Computed values

Task: estimate the PBEsol result for Mg2Ni10As3P (C2) (+3% biaxial strain in the (010) plane).
Answer: computed band gap 0.00 eV

Task: estimate the LDA result for ReSeTe (P-1).
Answer: hole mass (harmonic mean over directions) 0.560 m_e